{"compound": "Hf3Mo3C4Si2", "space_group": "P-3m1, #164", "system": "at the lattice parameters of Ti3Mo3C4Si2", "method": "PBE", "electronic density of states near the Fermi level (within about 0.4 eV) [states/eV per atom]": 0.418}
{"compound": "wurtzite HgTe", "system": "optimized starting from the Cmc2_1 phase", "method": "PBEsol", "elastic constant C44 [GPa]": 11.34, "energy relative to wurtzite [meV/atom]": 0.00, "VRH Poisson's ratio": 0.352, "aggregate compressional wave velocity V_P [km/s]": 2.753, "transverse sound velocity v_t of the polycrystalline aggregate [km/s]": 1.315, "Debye temperature (elastic) [K]": 135.1, "expt.": "HgTe (F-43m): Poisson's ratio 0.35 (290 K, Hill average from single-crystal stiffnesses), longitudinal speed of sound 2.76 km/s (298 K), Debye temperature 142.8 K (from elastic constants, limit T to 0 K)"}
{"compound": "ordered GeSe0.5Te0.5", "space_group": "Cm, #8", "system": "(010) biaxial strain, ε = +2%", "method": "SevenNet-l3i5 (machine-learned potential)", "mean atomic volume [Å³ per atom]": 26.8}
{"compound": "chromium titanium niobium nitride CrTiNbN3", "space_group": "P-3m1, #164", "system": "ordered P-3m1 structure with 0% unlike-atom pairs", "method": "PET-OMat-S (machine-learned potential)", "mean atomic volume [Å³ per atom]": 9.8}
{"compound": "W3VS7Se", "space_group": "P3m1", "system": "+2% biaxial strain in the (0001) plane", "method": "r2SCAN+rVV10", "electronic density of states near the Fermi level (within about 0.4 eV) [states/eV per atom]": 0.126, "spin polarization near the Fermi level [%]": -33.00, "maximum spin magnetic moment on a single atom [Bohr magnetons]": 0.959}
{"compound": "Fe-Ga-Sn compound Fe6GaSn", "space_group": "P4/mmm, #123", "system": "at 10 gigapascals", "method": "MACE-MPA-0 (machine-learned potential)", "mean atomic volume [Å³ per atom]": 12.3}
{"compound": "K3AuH4O4", "space_group": "Imm2, #44", "method": "r2SCAN", "calculated E_gap [eV]": 0.52}
{"compound": "TiTaGeSi3", "space_group": "C2, #5", "method": "SevenNet-l3i5 (machine-learned potential)", "B_0 [GPa]": 146}
{"compound": "scandium gallium aluminum antimonide ScGaAl2Sb4", "space_group": "P4/mmm, #123", "method": "SevenNet-0 (machine-learned potential)", "B_0 [GPa]": 55}
{"compound": "GeSiCSn", "space_group": "P3m1, #156", "system": "-0.8% [11-20] uniaxial strain", "method": "PBE", "calculated E_gap [eV]": 0.00}
{"compound": "lanthanum ruthenium platinum boride La2Ru3Pt3B4", "space_group": "P6/mmm, #191", "system": "(10-10) biaxial strain, ε = -1%", "method": "PBEsol", "c lattice constant [Å]": 5.821, "mass density [g cm⁻³]": 12.28, "mean nearest-neighbour distance [Å]": 2.287, "shortest La nearest-neighbour distance [Å]": 2.818, "distance from lanthanum to the furthest atom in its first coordination sphere [Å]": 3.336, "strain perpendicular to the (10-10) plane [%]": 1.093}
{"compound": "ordered Al0.5Ga0.5P", "space_group": "P3m1, #156", "system": "at 6 gigapascals", "method": "MACE-MPA-0 (machine-learned potential)", "mean atomic volume [Å³ per atom]": 19.7}
{"compound": "TiGeO4", "space_group": "Cmmm, #65", "method": "HSE06", "calculated E_gap [eV]": 2.81}
{"compound": "zinc-blende GaN", "system": "(110) biaxial strain, ε = +3%", "method": "GW (G0W0 from PBEsol)", "calculated E_gap [eV]": 2.29, "expt.": "unstrained GaN (cubic, F-43m): band gap 3.3 eV"}
{"compound": "TaCr5N6", "space_group": "P-6m2", "system": "at 3 GPa", "method": "SCAN", "electronic density of states near the Fermi level (within about 0.4 eV) [states/eV per atom]": 0.658}
{"compound": "CSi7", "space_group": "Pm", "method": "MACE-MPA-0 (machine-learned potential)", "enthalpy of formation [eV/atom]": 0.17}
{"compound": "B2 CoAl", "system": "+1.5% [001] uniaxial strain", "method": "PBEsol", "frequency of the lowest Γ-point optical mode (negative values denote imaginary frequencies) [cm⁻¹]": 337.1}
{"compound": "tantalum titanium silicide TaTiSi2", "space_group": "Cmmm, #65", "method": "MACE-MPA-0 (machine-learned potential)", "enthalpy of formation [eV/atom]": -0.38}
{"compound": "Al-Cu compound AlCu", "space_group": "R-3m, #166", "system": "(10-10) biaxial strain, ε = +0.5%", "method": "LDA", "remark": "doubtful", "Fermi velocity averaged over the Fermi surface [10⁵ m/s]": 7.758}
{"compound": "RbO3Cl", "space_group": "P2_1/m, #11", "method": "PBEsol", "calculated E_gap [eV]": 5.51}
{"compound": "ZrSn2S5Se", "space_group": "P3m1, #156", "method": "r2SCAN+D3(BJ)", "electron effective mass [m_0]": 0.64}
{"compound": "tantalum niobium oxide TaNbO5", "space_group": "P2_1/m, #11", "system": "[100]–[010] shear strain: +3.38%", "method": "HSE03", "calculated E_gap [eV]": 3.24}
{"compound": "TiSi2N4", "space_group": "R3m", "method": "r2SCAN+rVV10", "direction-averaged hole mass m_h (harmonic mean) [m_0]": 0.967}
{"compound": "Nb2NAsO", "space_group": "P2/m, #10", "system": "at 6 gigapascals", "method": "TPSS", "electronic density of states near the Fermi level (within about 0.2 eV) [states/eV per atom]": 0.474}
{"compound": "Ni", "method": "WC", "electronic density of states near the Fermi level (within about 0.2 eV) [states/eV per atom]": 1.628, "Fermi velocity averaged over the Fermi surface [10⁵ m/s]": 2.942, "spin polarization near the Fermi level [%]": -79.38, "modulus of rigidity (Hill average) [GPa]": 94.06, "E_VRH [GPa]": 245.9, "elastic constant C11 [GPa]": 284.6, "expt.": "shear modulus 76 GPa (typical value), Young's modulus 210 GPa (fcc), C11 250.8 GPa (single crystal, 298 K)"}
{"compound": "ordered Li0.5Na1.5O", "space_group": "R-3m, #166", "method": "HSE06", "calculated E_gap [eV]": 2.29}
{"compound": "ordered Mg0.25Zn0.75O", "space_group": "P3m1, #156", "system": "+4.5% [0001] uniaxial strain", "method": "rigid-ion Morse (force field)", "mean atomic volume [Å³ per atom]": 11.9}
{"compound": "WMoS4", "system": "sheet", "method": "PW91", "ionisation energy [eV]": 5.57}
{"compound": "strontium calcium lead oxide SrCaPb2O6", "space_group": "I-42m, #121", "method": "LDA", "frequency of the lowest Γ-point optical mode (negative values denote imaginary frequencies) [cm⁻¹]": -180.5}
{"compound": "ordered W0.5Mo0.5Al5", "space_group": "P312, #149", "system": "-1% [11-20] uniaxial strain", "method": "EAM (force field)", "E(ε) − E(0) [meV/atom]": 0.371, "uniaxial stress (tension positive) [GPa]": -0.750}
{"compound": "rhenium molybdenum oxide ReMoO5", "space_group": "Cc, #9", "method": "PBE", "enthalpy of formation [eV/atom]": -1.71}
{"compound": "ordered Hf0.75Ti0.25O2", "space_group": "Cmmm, #65", "method": "LDA", "mean atomic volume [Å³ per atom]": 11.5}